Computed values

Q: What does harmonic transition-state theory on RPBE//rev-vdW-DF2 give for the reaction Ru(CH2CHCH2)2(cod)* → Ru(CH2CHCH2)(CH2CHCH)(cod)* + H* on Ru(0001) precovered with 10.1 H per nm² (1.59 nm² cell, cod: 1,5-cyclooctadiene) (remark: the search may have missed a lower arrangement of the layer; the barrier may be too low, as DFT didn't follow the whole path; may be too fast, as any rise to the separated fragments isn't counted; the reactant is unbound in this method, so this means little)?
A: The log10 k_fwd (s⁻¹) at 200 °C is 6.5, the log10 k_fwd (s⁻¹) at 300 °C is 7.5 and the log10 k_fwd (s⁻¹) at 400 °C is 8.2.

Task: estimate the harmonic transition-state theory on r²SCAN+rVV10//rev-vdW-DF2 result for the dissociation of adsorbed CCHCHCHCO into adsorbed CCHCHCHC and O on Ir(100) (remark: the same calculation in rev-vdW-DF2 missed its lab check on barriers).
Answer: log10 k_fwd (s⁻¹) at 200 °C 5.6, log10 k_fwd (s⁻¹) at 300 °C 6.8, log10 k_fwd (s⁻¹) at 400 °C 7.7 and log10 of the reverse rate constant in s⁻¹ at 300 °C, per site at unit coverages 5.2

Task: estimate the harmonic transition-state theory on RPBE//rev-vdW-DF2 result for the reaction CH2CH* → CH2* + CH* on Si/Ti-terminated Ti5Si3(0001) (remark: the program warned about an electronic state).
Answer: log10 k_fwd (s⁻¹) at 200 °C 2.6, log10 k_fwd (s⁻¹) at 300 °C 4.5, log10 k_fwd (s⁻¹) at 400 °C 5.8 and log10 of the reverse rate constant in s⁻¹ at 300 °C, per site at unit coverages -0.3

Task: estimate the harmonic transition-state theory on rev-vdW-DF2 result for bond scission in Mo(NH₂)(HI)I₂* to give Mo(NH₂)I₂* and HI* on a β-Mo₂N(001) slab terminated by Mo and N atoms (remark: this method missed its lab check on barriers; close to its periodic image, so may depend on the cell's size).
Answer: log10 k_fwd (s⁻¹) at 200 °C 10.0, log10 k_fwd (s⁻¹) at 300 °C 10.5 and log10 k_fwd (s⁻¹) at 400 °C 10.9